DFT results

ordered Hf<sub>0.5</sub>Zr<sub>0.5</sub>O<sub>2</sub> [Pc], fluorine dopant on an oxygen site complexed with a scandium dopant on a hafnium site, polar orthorhombic phase, Hf and Zr in alternate (001) planes, charge -1, spin 1/2, on the O site with 2 Hf and 1 Zr at a mean 2.11 Å, about C1 symmetry, nucleus: Zr with 7 O at 2.02 to 2.30 Å, 3.52 Å from the atom with the most spin; PBEsol on HSE06 geometries (remark: hardly checked against measurements for such a metal; much of the isotropic part may be the PAW potential's error; the isotropic part is numerically unsure by about 3 MHz; the orbital term is left out, and may be large; the isotropic part lacks core polarization); ⁹¹Zr isotropic hyperfine coupling constant: -6.02 MHz
monoclinic zirconia, chlorine dopant on an oxygen site complexed with hydrogen in an interstitial position, charge -1, spin 1/2, on the O site with 3 Zr at a mean 2.09 Å, about C1 symmetry, nucleus: Zr with 7 O at 2.05 to 2.28 Å, 3.17 Å from the atom with the most spin; r2SCAN on HSE06 geometries (remark: hardly checked against measurements for such a metal; much of the isotropic part may be the PAW potential's error; the isotropic part is numerically unsure by about 3 MHz; the orbital term is left out, and may be large; the isotropic part lacks core polarization; in a test radical the isotropic part was over 25% off the all-electron value); ⁹¹Zr isotropic hyperfine coupling constant: 22.0 MHz